{"compound": "HNEt2 adsorbed on α-quartz SiO2(0001) with 9.7 geminal silanols per nm²", "system": "coverage 0.70 per nm², intact", "method": "ωB97M-V//r2SCAN+rVV10", "remark": "the same calculation in r2SCAN+rVV10 missed its lab check; at best metastable, as a reacted form is lower in r2SCAN+rVV10", "E_ads (negative for stable adsorption) [eV]": -0.72}
{"compound": "iridium", "space_group": "Fm3̄m, no. 225", "system": "O atoms randomly occupying interstitial sites, 2.9 per 100 lattice sites", "method": "GGA-PBEsol", "density of states at the Fermi level [states/(eV atom)]": 0.90}
{"compound": "H-terminated Si(100)-(2×1), one H per dimer atom", "system": "etch step (*Si)2(*SiH)SiCl + Cl2(g) → (*Si)2SiCl2 + *SiHCl (Cl2 breaking the Si-Si dimer bond), 1.18 nm² cell", "method": "r2SCAN+rVV10", "remark": "this method missed its lab check on barriers; a lower path may exist", "Ea from the adsorbed state [eV]": 0.39, "transition-state energy relative to the separated reactants [eV]": 0.12, "Eb,rev [eV]": 3.53, "max_(i<j) (Ej − Ei) along the reaction path [eV]": 0.39}
{"compound": "C adatom on free-standing monolayer h-BN", "method": "r2SCAN+rVV10", "remark": "not checked against measurements", "formation energy when neutral (from graphite) [eV]": 6.63}
{"compound": "polar orthorhombic (Pca21) HfO2", "system": "(011) film at +2% biaxial strain", "method": "r²SCAN", "remark": "not checked against measurements", "a-axis lattice parameter [Å]": 5.352, "b [Å]": 5.037, "unit-cell dimension along the c axis [Å]": 5.080}
{"compound": "the gas-phase ion-pair formation e⁻ + HfF4(OMe2) → HfF4⁻ + Me2O⁺ + e⁻", "method": "PBE0-D3(BJ)//ωB97X-D3(BJ)", "remark": "not checked against measurements", "thermochemical reaction threshold ΔE(0 K) [eV]": 10.00}
{"compound": "the gas-phase silylation MoBr4 + Si2H6 → Mo(SiH3)Br3 + SiH3Br", "method": "ωB97M-V on a saddle from the learned potential OrbMol-v2", "remark": "not checked against measurements; DFT didn't confirm this saddle", "transition-state electronic energy relative to the separated reactants (triplet path) [kJ/mol]": 88.0}
{"compound": "bare Cu(111)", "system": "reaction Hf(OiPr)4 → Hf(OiPr)3* + OiPr* (Hf(OiPr)4 = tetraisopropoxohafnium) at a full inhibitor layer of aniline (bound by aniline → C6H6N* + ½ H2; 5.4 per nm²), less one molecule per cell,, 1.48 nm² cell", "method": "rev-vdW-DF2//r2SCAN+rVV10", "remark": "not checked against measurements; from a constrained structure, not a true saddle", "transition-state energy relative to the separated reactants [eV]": 2.80, "activation barrier relative to the adsorbed state [eV]": 3.59, "inhibitor-induced shift in transition-state energy (inhibited minus uninhibited surface, each at its best site) [eV]": 3.59}